Calculated properties

Task: estimate the r2SCAN+rVV10 result for Ge<sub>2</sub>InSbTe<sub>5</sub> in P3m1, #156.
Answer: electronic density of states near the Fermi level (within about 0.4 eV) 0.284 states/eV per atom

Q: What does DFT (PBE) give for Hf2Al3C4 in P63/mmc (on the lattice of Ti2Al3C4)?
A: The electronic density of states near the Fermi level (within about 0.4 eV) is 0.092 states/eV per atom.

Q: What does DFT (PBEsol) give for NbSi<sub>7</sub>C<sub>8</sub> in P3m1, #156 (under biaxial strain of +3% in the (0001) plane, other dimensions fixed) (remark: doubtful: the average over energy may be far from the value at the Fermi level itself, and can even change the other way)?
A: The electronic density of states near the Fermi level (within about 0.4 eV) is 0.127 states/eV per atom.

Task: estimate the r2SCAN meta-GGA result for hessite (Ag<sub>2</sub>Te) (-1.5% (001) biaxial strain).
Answer: electronic density of states near the Fermi level (within about 0.4 eV) 0.127 states/eV per atom, energy difference ΔE with respect to the unstrained lattice 2.607 meV per atom and mean biaxial stress (tension positive) -1.225 GPa

Task: estimate the r2SCAN meta-GGA result for Ni<sub>4</sub>GeSi<sub>3</sub> in P2<sub>1</sub>, #4.
Answer: electronic density of states near the Fermi level (within about 0.4 eV) 0.353 states/eV per atom

Task: estimate the GFN1-xTB (tight binding) result for ReMo3S6Se2 in P3m1 (sheared by +4.5% between the [1-100] and [11-20] axes).
Answer: electronic density of states near the Fermi level (within about 0.4 eV) 0.246 states/eV per atom, energy difference ΔE with respect to the unstrained lattice 3.840 meV per atom and shearing stress (τ) 1.557 GPa

Task: estimate the r2SCAN meta-GGA result for Zr<sub>4</sub>Al<sub>3</sub>C<sub>6</sub> in P6<sub>3</sub>/mmc, #194.
Answer: electronic density of states near the Fermi level (within about 0.4 eV) 0.086 states/eV per atom

Q: What does r2SCAN meta-GGA give for Fe<sub>2</sub>CoNi in P4/mmm, #123?
A: The electronic density of states near the Fermi level (within about 0.4 eV) is 0.751 states/eV per atom, the spin polarization near E<sub>F</sub> is -63.62 % and the maximum spin magnetic moment on a single atom is 2.867 μ_B.